transition-state theory on rev-vdW-DF2//r2SCAN+rVV10 predicts that the reaction H* + H* → H2(g) (recombinative desorption) at two top atoms that face each other across a trough (Ge-H and Ge-H) on H-covered Ge(110) (1.36 nm² cell) (remark: r2SCAN+rVV10 missed its lab check on barriers) has a log10(k/s⁻¹) at 300 °C of 1.7, a log10(k/s⁻¹) at 400 °C of 3.7 and a log10(k/s⁻¹) at 500 °C of 5.1.
r2SCAN+rVV10 gives a neutral S atom on Si's site in clean Ge-terminated Si(001)-(2×1) (2.36 nm² slab cell) (remark: this method missed its lab check; may include the trapping of the dopant's carrier) an E_seg, 9th → 2nd layer (negative if favorable) of -1.68 eV, a segregation energy from layer 9 to layer 3 (between dimer rows), negative if favorable of -0.34 eV, a third-layer segregation energy under a dimer row, referenced to the ninth layer, negative if favourable of -1.19 eV and a segregation energy from layer 9 to layer 4 (between dimer rows), negative if favorable of -0.30 eV.
ωB97M-V/SMD//B3LYP-D4 gives the SiHF₂-SiH₃ + ClO⁻ reaction in water (Si–Si bond oxidation, silicon cluster model) (1 M etchant, +3 explicit H2O, multi-step oxidation) (remark: this method missed its lab check) a Gibbs free energy of the reactant complex relative to the separated reactants at 25 °C of 24.4 kJ mol⁻¹, a ΔG of the first intermediate (adduct) vs. separated reactants at 25 °C of 17.2 kJ mol⁻¹, a ΔG of the second intermediate vs. separated reactants (adduct, 25 °C) of -19.4 kJ mol⁻¹, a Gibbs energy of the third transition state relative to the separated reactants (Si-O forms, Si-Si breaks and O-Cl breaks, 25 °C) of 6.6 kJ/mol and a ΔG(separated reactants → product complex) at 25 °C of -507.8 kJ mol⁻¹.
transition-state theory with Eckart tunneling on PW6B95-D3(BJ)//ωB97X-D3(BJ) gives the gas-phase protolysis Rh(MeCp)(chd) + N₂H₄ → Rh(NH₂NH)(chd) + MeCpH (MeCpH: 1-methylcyclopentadiene, chd: 1,3-cyclohexadiene) (remark: the same calculation in ωB97M-V missed its lab check on rates) a log10 rate constant (cm3 molecule-1 s-1, 100 °C, high-P limit) of -36.6, a log10 rate constant (cm3 molecule-1 s-1, 200 °C, high-P limit) of -31.9, a log10 rate constant (cm3 molecule-1 s-1, 300 °C, high-P limit) of -28.9 and a log10 rate constant (cm3 molecule-1 s-1, 400 °C, high-P limit) of -26.7.
rev-vdW-DF2 gives H in-diffusion at the ferromagnetic Ni(111) surface (10.5 at./nm² of adsorbed H (5 per simulation cell), weakest-bound atom migrating from the shallower (≤ 2.15 Å) to the deeper (2.15–4.3 Å) subsurface region, most stable site in each, others as surface spectators) (remark: not checked against measurements) an energy barrier for the entire pathway, neglecting zero-point vibrational energy of 0.49 eV, a ZPE-corrected barrier minus uncorrected barrier of 0.06 eV and a pre-exponential factor k0 of the rate coefficient at 300 °C of 8.1e+12 s⁻¹.
optB88-vdW//rev-vdW-DF2 gives HCO on I-precovered Mo(110) (5.3 I/nm²) (simulation cell of 1.12 nm² in the surface plane) (remark: the same calculation in rev-vdW-DF2 missed its lab check on clean surfaces) a formation energy relative to CH₄(g), H₂O(g) and H₂(g) of 0.88 eV and an E_ads − E_ads(clean surface), positive if weaker of 0.73 eV.
PBEsol gives Nb_1 on Re(0001) (remark: the same calculation in r2SCAN+rVV10 missed its lab check on metal adatoms) an atomic adsorption energy with respect to the isolated atom (negative means binding) of -6.931 eV.
HSE06 predicts that a Si atom (bonded to 3 C at 1.82 to 1.84 Å; 2.1 Å from the defect's centre; 6.9 Å into the 4H-SiC from the interface) at a C vacancy (charge +2; 6.9 Å into the 4H-SiC from the interface) in a stack of SiO₂/4H-SiC(112̄0) (remark: one small model of the interface) has a q_Si (IAO, ground state) of 0.97 e.
r2SCAN molecular dynamics gives the recoil ejection of Br from the surface of Br/Ru(0001) at a coverage of 1.3 atoms/nm² (one trajectory with 3.94 eV imparted along the outward normal to the topmost atom, Br, held to the surface by 3 Br-Ru bonds, 0.76 nm² surface cell at 0 K) a normal component of the Br kinetic energy after 17.17 fs of 3.33 eV, a normal component of the Br kinetic energy after 37.62 fs of 2.33 eV, a normal component of the Br kinetic energy after 62.57 fs of 1.50 eV, a normal component of the Br kinetic energy after 88.28 fs of 1.00 eV and a normal component of the Br kinetic energy after 124.07 fs of 0.69 eV.
HSE06 on r2SCAN+rVV10 geometries predicts that o-ZrO₂ (Pca2_1) anion-codoped with N (3.12% of the anion sites) and H (3.12% of the anion sites) (Zr₃₂O₆₀N₂H₂ cell at zero stress, coherent polarization reversal via the tetragonal structure) (remark: not checked against measurements) has a ferroelectric switching barrier of 35.8 meV per formula unit.
LAK on r2SCAN geometries predicts that a Ga atom (neighbours O at 1.82, 1.84, 1.88 and 1.89 Å; nearest metal Ga at 2.94 Å; 4.28 Å from the defect) at an O vacancy holding one H (charge 0; as H on metal; the missing O was bonded to 2 Ga and 1 Zn; nearest metals Ga at 1.8 Å, Ga at 2.0 Å, Zn at 2.4 Å, Ga at 3.6 Å and Ga at 3.6 Å) in amorphous Ga-Zn-O with Ga:Zn = 2:1 (remark: a learned potential made the glass; it may ionize in a larger cell; this form is never the stable one in HSE06) has a s-like net spin within the atom's PAW radius of 0.005 electrons, a p-projected spin density integrated over the atomic PAW sphere of 0.004 electrons and an on-site d spin population (PAW sphere) of 0.001 electrons.
PBEsol on HSE06 geometries gives an osmium-for-gallium substitution (OsGa) in monoclinic Ga₂O₃ (charge +1, spin 1, on the Ga site with 6 O at a mean 2.00 Å, about Cs symmetry, nucleus: Os with 6 O at 1.96 to 2.06 Å, part of the defect and with the most spin) (remark: transition-metal guests' couplings missed their lab check; much of the isotropic part may be the PAW potential's error; the PAW potential made test molecules' isotropic parts too large; the orbital term is left out, and may be large; the isotropic part lacks core polarization) an isotropic hyperfine parameter a of ¹⁸⁹Os of -216 MHz.
PBEsol on r2SCAN geometries gives an extra La atom in amorphous Zr2Al2O7 (Fermi level at mid-gap) (remark: not checked against measurements; a learned potential made the glass) a preferred charge state of 3 e.
HSE06 on r2SCAN geometries predicts that an O atom (bonded to 1 Ga and 2 Zn; 3.02 Å from the defect) at interstitial H (charge +1; as a hydroxyl; nearest metals Zn at 2.4 Å, Ga at 2.5 Å, Zn at 2.6 Å, Ga at 2.6 Å and Zn at 2.8 Å) in amorphous Ga-Zn-O with Ga:Zn = 1:5 (remark: such values missed their lab check; a learned potential made the glass) has a ¹⁷O quadrupolar coupling constant C_Q of 3.72 MHz.
TASK predicts that N incorporated in place of trivalent Ge (bonded to three Ge) near the interface of the GeO₂/Ge(001) stack (1.4 Å from interface 2 on the Ge side) (remark: one site in one model; the same calculation in HSE06 missed its lab check) has a thermodynamic charge-state transition energy (0/-2) from the top of the germanium valence band of 0.22 eV.
r2SCAN gives a lithium-for-zinc substitution (LiZn) in magnesium zinc oxide (MgZnO₂) [Pmc2₁] (chemically ordered alloy) an unpaired electron number in the q = 0 state of 1 and an unpaired electron number in the q = -1 state of 0.0.
PBEsol on rescaled r2SCAN geometries predicts that cleavage on the (10-11) plane of lithium tantalum oxide (LiTaO₃) [R3c] (corrugated cut in the LiNbO₃-type structure, halves interpenetrating by 0.60 Å, O the outermost species on both sides) (remark: not checked against measurements; may depend on the slab's thickness; this cut was chosen for its relaxed work, and a flat one may break fewer bonds) has a sum of the unrelaxed surface energies of the two cleavage faces (γ1 + γ2) of 5.64 J/m^2.
LAK on r2SCAN geometries gives an O atom (bonded to 1 In, 1 Ga and 2 Zn; to 1 Ga and 2 Zn without the defect; 3.77 Å from the defect) at an O vacancy holding two H (charge +2; as one H on metal and a hydroxyl; the missing O was bonded to 1 In, 1 Ga and 1 Zn; nearest metals Ga at 1.7 Å, In at 2.3 Å, Zn at 2.4 Å, In at 3.3 Å and Zn at 3.4 Å) in amorphous InGaZnO_x (In/Ga/Zn molar ratio 2/1/2) (remark: such values missed their lab check; a learned potential made the glass) a ¹⁷O quadrupolar coupling constant C_Q of 1.41 MHz.
r2SCAN predicts that a free-standing 0.75 nm thick (101) film of CuAl2 [I4/mcm] (12 atomic layers, both faces Al-terminated and cut 0.34 Å above the next Cu layer, with 4.3 F atoms/nm² adsorbed in an ordered layer on the top face, 300 K, current along [010]) (remark: not checked against measurements) has a ballistic electrical conductance per unit width with a rigid -0.2 eV shift of the Fermi level of 5.67 G₀/nm, a ballistic electrical conductance per unit width with a rigid -0.1 eV shift of the Fermi level of 6.02 G₀/nm, a ballistic electrical conductance per unit width with a rigid +0.1 eV shift of the Fermi level of 5.72 G₀/nm and a ballistic electrical conductance per unit width with a rigid +0.2 eV shift of the Fermi level of 5.49 G₀/nm.
HSE06 gives Tc on Al's site in alpha-Al2O3 [R-3c] (charge -1, spin 1/2, about C3 symmetry, nucleus: Al with 6 O at 1.85 to 2.00 Å, 3.54 Å from the atom with the most spin, mean of 3 alike) (remark: the isotropic part lacks core polarization) an aluminum-27 A-tensor principal value closest to zero of 2.99 MHz, an aluminum-27 A-tensor principal value ranked second by magnitude of 3.12 MHz and a largest-magnitude principal component of A(²⁷Al) of 5.02 MHz.
PBE0-D3(BJ)//ωB97X-D3(BJ) gives the ligand-exchange pathway from SnH(CH₃)₃ + SiH₄ to SnH₂(CH₃)₂ + SiH₃CH₃ in the gas phase (remark: not checked against measurements) an enthalpy of reaction at 298 K of -18.3 kJ mol⁻¹.
HSE06-D3(BJ)//r2SCAN+rVV10 gives the reaction AsCl3(g) → AsCl2* + Cl* (dissociative adsorption) at neighbouring atoms of two dimers in one row (bare Si and bare Si) on otherwise H-saturated Si(001)(2×1) (2.36 nm² slab cell) (remark: not checked against measurements) an adsorption energy prior to reaction, negative for binding of -1.02 eV and a reaction energy relative to the separated reactants of -3.62 eV.
PBEsol ΔSCF on r2SCAN+rVV10 geometries gives an O atom (in C4H11O3Ti; bonded to H and Ti; accepting an H bond from O, donating an H bond to O) of the adsorbed product of the step O-Ti(OEt)3* + H2O → O-Ti(OH)(OEt)2* + EtOH (earlier: Ti(OEt)4 monomer binds at O-H and loses OEt as EtOH) on hydroxylated anatase TiO2(001), with 4.7 terminal OH per nm² (coverage 0.78 per nm²) (remark: its lab check passed, but had no case like this; the real surface's full reconstruction is left out; the product may have lower forms) an O 1s core-level binding energy (CLBE, from the surface's pre-adsorption vacuum level, aligned to one measured peak) of 536.49 eV and a XPS chemical shift of O 1s from the substrate component of 0.80 eV.
PBEsol ΔSCF on r2SCAN geometries predicts that Hf on Y's site next to interstitial H in cubic Y2O3 [Ia-3] (charge 0, on the Y site with 6 O at 2.28 Å, atom: Hf with 6 O at 2.06 to 2.14 Å, part of the defect) (remark: such values missed their lab check, which had only other elements; the frozen core may make Hf's shifts 10 to 20% too large) has a Hf 4f core-level shift with respect to Hf_Y in the +1 charge state of -0.30 eV.
rev-vdW-DF2 with HSE06 band edges predicts that a niobium-for-aluminum substitution (NbAl) in indium aluminum nitride (InAl₇N₈) [Cm] (at the 4b lattice site of an ordered alloy, with 4 nitrogen neighbours averaging 1.90 Å from the site, atoms exchanged with the pure elemental phases) (remark: not checked against measurements) has a formation energy (EF = Eg/2) of 2.24 eV and a ground-state defect charge for EF − EV = Eg/2 of 2 e.
LC-ωPBE-D3(BJ)/SMD//B3LYP-D4 predicts that Si nitride Si-N scission by H₃PO₄ (Si(OH)₃-NHSiH₃ cluster, aqueous phase) (6 extra explicit H2O, [etchant] = 1 M, associative pathway) (remark: this method missed its lab check; ωB97M-V's Si-N barriers are far below those from measured etch rates) has a largest free energy barrier at 25 °C measured from the reactants or any preceding minimum of 38.1 kJ mol⁻¹ and a log10 of the reaction rate per bond in 1/s from the Eyring equation at 25 °C with 1 M etchant of 6.1.
PBEsol predicts that wurtzite Zn0.67Mg0.33O with uncompensated vacancies on 4.17% of the O sites (stress-free, one quasi-random Zn32Mg16O46 cell, uniform polarization reversal through the layered hexagonal structure) (remark: not checked against measurements) has a ferroelectric switching barrier of 64.7 meV per formula unit, an energy of the switched state referenced to the as-built state, dopants staying on the same sites of -0.2 meV per formula unit and a Ps = ΔP/2 along the c axis of 83.0 μC/cm².
PBEsol on HSE06 geometries predicts that the tin-oxygen pair (Sn_Hf–Oᵢ) in m-HfO₂ (charge -1, spin 1/2, about C1 symmetry, nucleus: Hf with 8 O at 2.06 to 2.32 Å, 2.1 Å from the atom with the most spin) (remark: this charge is never the stable one; the isotropic part lacks core polarization) has a ¹⁷⁷Hf Fermi contact hyperfine interaction of -20.8 MHz and a ¹⁷⁷Hf anisotropic hyperfine parameter b (A∥ = a + 2b) of -0.50 MHz.
HSE06 gives the iron interstitial (Feᵢ) in gallium aluminum phosphide (GaAl₃P₄) [P4̄3m] (chemically ordered alloy) (remark: a lower state may be missing; this method missed its lab check on levels) a ZPL of the conduction-band-to-defect transition (initial charge state +2) of 1.67 eV, a Franck–Condon relaxation energy on electron trapping by the +2 charge state of 0.15 eV, a vertical emission energy for radiative electron capture by the +2 state of 1.52 eV and a photoluminescence linewidth at room temperature for recombination of a conduction-band electron with the defect in charge state +2 of 0.23 eV.
ωB97M-V/SMD//B3LYP-D4 gives the Br₂-induced oxidation in water of the Ga–N linkage in a GaCl₂(H₂O)–NH₂ cluster representing GaN (1 M etchant, +3 explicit H2O, multi-step oxidation) (remark: this method missed its lab check; includes the metal's uptake of water; the metal may hold too few waters) a Gibbs free energy of the reactant complex relative to the separated reactants at 25 °C of 28.7 kJ mol⁻¹, a free energy of the first intermediate with respect to the isolated reactants, bond intact and no new non-aqua group on the metal, 25 °C of 47.5 kJ mol⁻¹, a relative Gibbs free energy of intermediate 2 vs. separated reactants, target bond still intact, no new ligand other than water on the metal after oxidant cleavage, at 25 °C of 24.3 kJ mol⁻¹, a free energy of the Ga–Br bond-forming transition state TS3 relative to the isolated reactants at 25 °C of 45.4 kJ mol⁻¹, a Gibbs energy of the third intermediate relative to the separated reactants (with the bond whole and a new group other than water on the metal after the oxidant has split, 25 °C) of 26.4 kJ/mol and a ΔG(separated reactants → product complex) at 25 °C of 22.7 kJ mol⁻¹.
ωB97M-V/SMD//B3LYP-D4 gives the transition state in the aqueous oxidation of the Ge-H bond of GeH2(GeH3)-H (a cluster model of germanium) by H2O2 with HF (3 further explicit waters, etchant at 1 mol/L, its parts already together, one-step oxidation; at this point: Ge-O forms, H-O forms, Ge-H breaks, O-O breaks and H transfer) (remark: probably too high, as this functional overestimates saddles with a long O-O bond) a WBI of the Ge–H bond to the leaving group of 0.65, a central Ge atomic charge (IAO) of 0.34 e, a net atomic charge of the leaving H from IAO population analysis of 0.01 e and a Wiberg bond order (WBO) of the forming germanium–oxygen bond of 0.12.
LAK with a full core hole on r2SCAN geometries predicts that an O atom (neighbours Ga at 1.86 Å (which has 4 O), In at 2.07 Å (6 O), In at 2.09 Å (5 O)) in amorphous In-Ga-Zn oxide (In:Ga:Zn = 1:1:2) (defect-free, quenched sample 8, 1 eV broadening, energy scale calibrated to ZnO's measured peak) (remark: such values missed their lab check; a learned potential made the glass) has an O K-edge onset energy (σ = 0.25 Mb) of 531.84 eV, a centroid energy of the O K-edge absorption spectrum between 528 and 548 eV of 538.58 eV, an O K-edge XANES peak energy (peak 1 of 3) of 534.1 eV, an energy of the 2nd of 3 peaks in the O K-edge XANES of 538.8 eV and an O K-edge photoabsorption peak location (no. 3 of 3) of 541.8 eV.